DFT results

- La3Cu2Zn2Si4 in Immm, no. 71: r²SCAN magnetic polarization J 0.026 T, spin polarisation at the Fermi level 2 %
- GdAuSnTe3 in Cmcm: r2SCAN+rVV10 tin 5s band centre (filled states only, valence band top at zero) -6.53 eV, number of 5p electrons per tin atom in filled states 1.8, number of 5s electrons per tellurium atom in filled states 1.8, tellurium 5s band centre (filled states only, valence band top at zero) -11.43 eV, number of 5p electrons per tellurium atom in filled states 4.4, tellurium 5p band centre (filled states only, valence band top at zero) -2.86 eV
- MgHf2O5 in Cmcm, no. 63: r²SCAN mean Bader basin volume V_Bader of Mg 5.0 Å^3, mean Bader basin volume V_Bader of Hf 10.3 Å^3, mean Bader basin volume V_Bader of O 16.0 Å^3
- Dy2Te4SO14 in P-1, no. 2: r²SCAN B/G ratio 1.92, speed of longitudinal sound waves 3.92 km/s, transverse sound velocity 2.18 km/s, vm 2.42 km/s, TD 297 K, minimum lattice contribution to the thermal conductivity 0.78 W/m-K